DFT results

We ran rev-vdW-DF2 on the reaction CpH* → (Cp)* + H* on Rh(211) (remark: this method missed its lab check) and found that its activation barrier from the adsorbed reactant is 0.56 eV and its energy of the transition state relative to the gas-phase reactant is -2.22 eV. When a Si dangling bond (backed by three O) with added F near the interface of SiO2 on Si(110) (4.3 Å into the a-SiO2 from interface 2) is calculated with HSE06 (remark: one site in one model; the site was built around H, so may be tight; a lower structure may be missing; not checked against measurements), the binding energy (positive if bound) relative to interstitial F 5.9 Å into the amorphous SiO2 (Fermi level at the VBM of Si) is 3.76 eV, the binding energy (positive if bound) relative to interstitial F 5.9 Å into the amorphous SiO2 (Fermi level at mid-gap of Si) is 3.76 eV and the binding energy (positive if bound) relative to interstitial F 5.9 Å into the amorphous SiO2 (Fermi level at the CBM of Si) is 3.48 eV. When the gas-phase dissociative ionization e⁻ + IrCp(NMe3) → IrCp + NMe3⁺ + 2 e⁻ is calculated with PBE0-D3(BJ)//ωB97X-D3(BJ) (remark: not checked against measurements), the thermochemical threshold energy at 0 K is 9.32 eV. We ran HSE06 on Y at the Zn position (YZn) in zinc telluride (ZnTe) (remark: this method missed its lab check) and found that its lowest stable charge is -1 e. When CH3CHCHC* → CH2CHCHC* + H* on Ru(0001) is calculated with r2SCAN+rVV10//rev-vdW-DF2 (remark: the same calculation in rev-vdW-DF2 missed its lab check), the activation barrier from the adsorbed reactant is 0.37 eV. We ran LAK on interstitial N in a stack of amorphous HfO2 and amorphous SiO2 between TiN(001) electrodes with 1.7 more O per nm² (2.1 Å from the electrode's outer plane at interface 1 (with the amorphous HfO2), 8.6×10¹³ per cm²) (remark: one site in one model; the defect moves or rebonds away from this site; includes a wider rearrangement of the stack; not checked against measurements) and found that its formation energy at the electrode's Fermi level (against N2 molecules) is -1.75 eV. When the etch step (*Si)2(*SiF)SiF + HF(g) → (*Si)2SiF2 + *SiHF (HF breaking the Si-Si dimer bond; biaxially strained by +2%) on F-Si(100) surface (2×1, 1 F on each dimer atom) (cell area 1.23 nm²) is calculated with rev-vdW-DF2//r2SCAN+rVV10 (remark: r2SCAN+rVV10 missed its lab check on barriers), the activation barrier (from the adsorbed state) is 1.34 eV, the transition-state energy (relative to the separated reactants) is 1.08 eV, the reverse barrier is 2.63 eV and the overall barrier (largest rise from any state to a later one) is 1.34 eV. When an O atom (bonded to 2 Ga and 1 Zn at 1.85 to 1.92 Å) in reduced-density amorphous InGaZnO4 (ρ = 5.24 g cm⁻³) (quenched structure 7, no defects) is calculated with r2SCAN with semicore states (remark: such values missed their lab check; a learned potential made the glass), the quadrupole coupling C_Q of ¹⁷O is 4.75 MHz.